{"compound": "cubic CaCu₃Pt₄O₁₂", "space_group": "#204", "method": "DFT (r2SCAN)", "ρ [g cm⁻³]": 9.46}
{"compound": "monoclinic CrMn₄Ru", "space_group": "#5", "method": "DFT (r2SCAN)", "ρ [g cm⁻³]": 7.40}
{"compound": "stronalsite (Na₂SrAl₄Si₄O₁₆)", "experiment": "density = 2.943 g/cm³ (stronalsite, minor Ba present, X-ray cell)", "method": "DFT (r2SCAN)", "ρ [g cm⁻³]": 2.91}
{"compound": "monoclinic PdV₂Te₆", "space_group": "#12", "method": "r2SCAN+rVV10", "ρ [g cm⁻³]": 6.92}
{"compound": "Sc3BC3", "space_group": "P4/mmm", "method": "DFT (r2SCAN)", "ρ [g cm⁻³]": 3.50}
{"compound": "monoclinic LaPtCuSn₂", "space_group": "#11", "method": "DFT (r2SCAN)", "ρ [g cm⁻³]": 9.52}
{"compound": "Ba14SrCa", "space_group": "P4/mmm", "method": "DFT (r2SCAN)", "ρ [g cm⁻³]": 3.26}
{"compound": "MgZrCo4", "space_group": "F-43m", "method": "DFT (r2SCAN)", "ρ [g cm⁻³]": 7.20}